Calculated properties

- α-gallium nitride, Si_Ga–v_Ga pair, charge -1, spin 1/2, about C1 symmetry, nucleus: Ga with 4 N at 1.92 to 1.96 Å, 1.92 Å from the atom with the most spin, the lower in isotropic coupling's size of 2 such: PBEsol on HSE06 geometries (remark: the isotropic part lacks core polarization) A_iso(⁶⁹Ga) -76.8 MHz, Ga-69 dipolar hyperfine constant A_dip (A∥ = A_iso + 2A_dip) 1.23 MHz